Simulation summary

the gas-phase dissociative electron attachment e⁻ + SbH2Ph → SbHPh⁻ + H was studied in PBE0-D3(BJ)//ωB97X-D3(BJ) (remark: not checked against measurements), where its thermochemical threshold at 0 K equals 1.20 eV.

hexagonal wurtzite GaN with a cation-site Mg fraction of 2.08% and an anion-site O fraction of 2.08% (stress-free, one quasi-random Ga47MgN47O cell) was studied in r²SCAN+rVV10, where its average Z*_Born(O) for directions perpendicular to c equals -2.44 e and its Z*33(O), mean, with axis 3 along c equals -2.80 e.

Within rev-vdW-DF2//r²SCAN+rVV10, the reaction O-GaMe2* + N2O → O-GaMe(OMe)* + N2 (oxidant's insertion; following O-H* + GaMe3 → O-GaMe2* + CH4; the grafted Ga is bonded to one O and one OH of the surface) on hydroxylated β-Ga2O3(010), with 5.8 terminal OH and 5.8 bridging OH per nm² (1.37 nm² cell) (remark: not checked against measurements) is found to have an activation barrier from the adsorbed state of 1.98 eV, a transition-state energy relative to the separated reactants of 1.69 eV, a reverse reaction barrier relative to the adsorbed product state of 4.53 eV and an overall energy barrier including desorption (largest rise from any state to a later one) of 1.98 eV.

Within harmonic transition-state theory on rev-vdW-DF2, SiHOH* dissociation into OH* and SiH* on Ru(0001) (remark: this method missed its lab check on barriers; the barrier may be far too high, as the path may not begin at the reactant's lowest pose) is found to have a log10 of the backward rate constant in site⁻¹ s⁻¹ at 300 °C and unit coverages of 8.1.

Within RPBE on r²SCAN geometries, P on Mo's site at the top of the slip by 1/2[1-11] on (110) in Mo (Im-3m) (remark: not checked against measurements; the reference site may not be converged) is found to have an E_seg at the site nearest the fault plane, negative for binding of -0.914 eV.

Within RPBE//rev-vdW-DF2, the reaction NiCp2(g) + SiH3N(CH3)2(g) → NiSi(s) + 2 CpH(g) + CH3NCH2(g) + H2(g) (remark: this method missed its lab check, putting depositions too far uphill) is found to have an electronic energy of reaction of -0.70 eV, a ΔG at 200 °C with each gas at 1 bar of -2.04 eV, a ΔG at 300 °C with each gas at 1 bar of -2.30 eV and a ΔG at 400 °C with each gas at 1 bar of -2.56 eV.

one Nb atom on free-standing monolayer 1H-TaS2 with O in place of one S of the upper face was studied in r²SCAN+rVV10 on rev-vdW-DF2 geometries (remark: not checked against measurements; noisy, as this method makes the sheet falsely magnetic), where its out-of-plane diffusion barrier across the sheet from the top side, from the landing site equals 3.24 eV and its through-sheet diffusion barrier from below, starting at the landing site equals 2.93 eV.

An ordered alloy with Ge substituting for 1 of 16 Si atoms in Si (Fd-3m, #227) (neutral Si15Ge cell of symmetry F-43m, in tension along [111], other stresses relaxed) was studied in PBEsol, where its true tensile stress σ at ε = 15% equals 19.2 GPa, its true tensile stress σ at ε = 17.5% equals 19.8 GPa, its true tensile stress σ at ε = 20% equals 19.8 GPa and its true tensile stress σ at ε = 22.5% equals 19.3 GPa.

Within transition-state theory on HSE06-D3(BJ)//r²SCAN+rVV10, the reaction N-H* + Ru(tmm)(CO)3 → N-Ru(CO)3(tmm·H)* (Ru(tmm)(CO)3 = tricarbonyl(trimethylenemethane)ruthenium) at a full inhibitor layer of CF3COOH (bound by CF3COOH + NH2* → C2O2F3* + NH3; 3.4 per nm²) on amorphous Si3N4 with 4.3 NH2 and 4.3 NH per nm² (1.16 nm² cell, gas at 10 Pa) (remark: not checked against measurements; from a constrained structure, not a true saddle; its edge-sharing tetrahedra may be unusually reactive; one patch of a glass that a learned potential made; the product can fall back, so it assumes a further step that takes 1 s; the slab has a lower form; the true top may be higher; with estimated vibrations) is found to have a log₁₀ of the net reaction rate per surface site (s⁻¹) at 150 °C, side reactions ignored of -25.7, a log₁₀ of the net reaction rate per surface site (s⁻¹) at 250 °C, side reactions ignored of -23.4 and a log₁₀ of the net reaction rate per surface site (s⁻¹) at 350 °C, side reactions ignored of -21.8.

Within HSE06, an N dangling bond bonded to three Ga, close to the interface of SiO2 on polar GaN faces (1.1 Å into the GaN from interface 2, the N face, (000-1), of GaN against SiO2) (remark: one site in one model; this method missed its lab check) is found to have an isotropic N-14 hyperfine coupling constant of the atom with the largest spin density, charge state 0 of 36.8 MHz.

Within RPBE//rev-vdW-DF2, the reaction Co(tmeda)Cl2* + Si* → Co(tmeda)Cl* + SiCl* on Si-terminated CoSi2(111) (tmeda: tetramethylethylenediamine) (remark: only an estimate, as no saddle converged) is found to have a barrier height from the separately adsorbed reactants of 0.64 eV.

Within rev-vdW-DF2//r²SCAN+rVV10, the reaction Al(CO)2* + 3 F* → AlF3(CO)2(g) at the added Al atom (originally bonded to 5 F) on α-AlF3(01-12) with one added AlF3 unit (1.92 nm² cell) (remark: not checked against measurements; a state may be metastable) is found to have a desorption energy of the volatile etch product of 2.00 eV.

Within detailed balance with unit sticking on r²SCAN+rVV10//rev-vdW-DF2, CH2CHNCH2 on Si-terminated NiSi2(111) (remark: the same calculation in rev-vdW-DF2 missed its lab check on binding energies) is found to have a log₁₀ of the desorption rate coefficient in s⁻¹ at 200 °C of -4.8, a log₁₀ of the desorption rate coefficient in s⁻¹ at 300 °C of -0.8 and a log₁₀ of the desorption rate coefficient in s⁻¹ at 400 °C of 2.1.

Within r2SCAN, an In atom (bonded to 5 O; to 6 O without the defect; 3.37 Å from the defect) at an O vacancy holding two H (charge +2; as one H on metal and a hydroxyl; the missing O was bonded to 2 In and 1 Zn; nearest metals In at 2.0 Å, In at 2.1 Å, Zn at 2.3 Å, In at 3.2 Å and Zn at 3.3 Å) in amorphous In-Ga-Zn oxide (In:Ga:Zn = 5:1:3) (remark: not checked against measurements; a learned potential made the glass; without the cell's charged background, about 0.2 eV higher per unit of positive charge; with the core hole its sign may differ) is found to have an In 1s BE shift (initial state only) vs. mean In BE of the defect-free film of 0.28 eV and an initial-state contribution to the In 1s binding energy shift, referenced to the same atom with no defect present of -0.04 eV.

The O self-interstitial complexed with a substitutional Hf impurity at the Si site in α-quartz SiO2 (P3_221, #154) (charge -1, spin 1/2, about C1 symmetry, nucleus: Hf with 5 O at 1.94 to 2.05 Å, part of the defect, 2.04 Å from the atom with the most spin) was studied in HSE06 (remark: the isotropic part lacks core polarization), where its Hf-177 isotropic HFCC equals -40.8 MHz and its ¹⁷⁷Hf anisotropic hyperfine parameter b (A∥ = a + 2b) equals 0.87 MHz.

the gas-phase reaction B(SH)3 → B(SH)2 + SH was studied in PBE0-D3(BJ) (remark: not checked against measurements), where its bond-breaking enthalpy at 298 K equals 414.5 kJ/mol and its reaction entropy at 298 K and 1 bar equals 162 J/(mol K).